dissociation of adsorbed HCOOH into adsorbed CHOH and O on CH2CHCH2-precovered Rh(211) (2.8 CH2CHCH2 per nm²), 1.07 nm² of surface per periodic cell by harmonic transition-state theory on r2SCAN+rVV10//rev-vdW-DF2 (remark: the same calculation in rev-vdW-DF2 missed its lab check on clean surfaces' barriers; the layer rearranges into a higher form than its reference, and a lower one may exist; the barrier may be too high, as the path starts above the reactants' lowest state; the slab's lower magnetic state isn't used) => base-10 logarithm of the per-site reverse rate constant in s⁻¹ at 300 °C and unit coverages 5.2